Simulation summary

HSE06 run on Ge3As4 [P-43m] (remark: doubtful: it includes the strain energy of another functional's geometry) finished: ΔHf = 0.0 eV/atom
PBEsol run on tetragonal Hf₄PbSiAs₆ [No. 121] finished: ΔHf = -0.6 eV/atom
r2SCAN run on monoclinic Ca₂SiSe₂S₂ [No. 9] finished: ΔHf = -1.6 eV/atom
WC run on tetragonal LaPd₂B₂C [No. 139] finished: ΔHf = -0.6 eV/atom